cubic RbK3F4 in Pm-3m, No. 221 by PET-OMAD-S (machine-learned potential) => volume per atom 19.7 Å3/atom
ScAlN2 in P3m1 by GLLB-SC => conduction-band effective mass 0.33 mₑ